Calculated properties

Task: estimate the r2SCAN meta-GGA result for Ag$_6$Zn$_5$In (Cmmm).
Answer: ρ × λ (worst axis) 11.8 ×10⁻¹⁶ Ω m²

Task: estimate the r2SCAN meta-GGA result for La$_5$CoAl$_2$ (Pbam).
Answer: ρ × λ (worst axis) 36.1 ×10⁻¹⁶ Ω m²

Task: estimate the r2SCAN meta-GGA result for La$_5$Ni$_5$Cu$_2$ (C2/m).
Answer: ρ × λ (worst axis) 29.7 ×10⁻¹⁶ Ω m²

Task: estimate the r2SCAN meta-GGA result for Mg$_5$Pt$_3$ (I4/mcm).
Answer: ρ × λ (worst axis) 15.5 ×10⁻¹⁶ Ω m²

Task: estimate the r2SCAN meta-GGA result for Fe$_7$Ir (P4/mmm).
Answer: ρ × λ (worst axis) 10.6 ×10⁻¹⁶ Ω m² and transport spin polarisation 34 %

Task: estimate the r2SCAN meta-GGA result for ScAu$_4$Zn$_6$ (P$\bar{6}$m2).
Answer: ρ × λ (worst axis) 14.2 ×10⁻¹⁶ Ω m²

Q: What does r²SCAN+rVV10 give for Y$_2$AgSe (R$\bar{3}$m)?
A: The ρ × λ (worst axis) is 24.7 ×10⁻¹⁶ Ω m².

Task: estimate the r2SCAN meta-GGA result for Ca2Pd3Al (R-3m).
Answer: ρ × λ (worst axis) 19.7 ×10⁻¹⁶ Ω m²

Task: estimate the r2SCAN meta-GGA result for ZrRhPdZn (I-4m2).
Answer: ρ × λ (worst axis) 41.8 ×10⁻¹⁶ Ω m²

Task: estimate the r2SCAN meta-GGA result for Ti$_5$Ni$_4$Ru (P4/mmm).
Answer: ρ × λ (worst axis) 13.3 ×10⁻¹⁶ Ω m²

Q: What does r2SCAN meta-GGA give for Ag$_4$Au$_3$Zn$_4$ (Imm2)?
A: The ρ × λ (worst axis) is 15.1 ×10⁻¹⁶ Ω m².

Task: estimate the r²SCAN+U result for Ce$_4$RhBr$_5$ (C2/m).
Answer: ρ × λ (worst axis) 210 ×10⁻¹⁶ Ω m² and transport spin polarisation -32 %